First-principles data

Y$_5$SiTe$_5$ in C2/m, monoclinic
functional: r²SCAN+rVV10
bulk modulus K: 54 GPa

Sc-Zr compound Sc$_3$Zr in P$\bar{6}$m2, hexagonal
functional: r2SCAN
imaginary part of the interband dielectric function at 0.5 eV: 29
imaginary part of the interband dielectric function at 0.75 eV: 37
imaginary part of the interband dielectric function at 1 eV: 27
imaginary part of the interband dielectric function at 1.25 eV: 26
imaginary part of the interband dielectric function at 1.5 eV: 24
imaginary part of the interband dielectric function at 2 eV: 23

Nb-Au-Ga compound Nb$_3$AuGa$_2$ in Cmmm, orthorhombic
functional: r2SCAN
Nb–Nb nearest-neighbor distance: 2.75 angstrom
d$_{NN}$(Au–Ga): 2.78 angstrom

Ti5N2 in C2/c
functional: r2SCAN
unscreened Drude ħω_p: 2.07 eV
lowest bare plasma energy over all polarisations: 1.87 eV
lowest plasmon frequency: 14.04 eV
fraction of incident sunlight absorbed by an opaque specimen: 45 %
visible transmittance T$_{vis}$ at a film thickness of 10 nm: 24 %
hyperbolic window width: 0.00 eV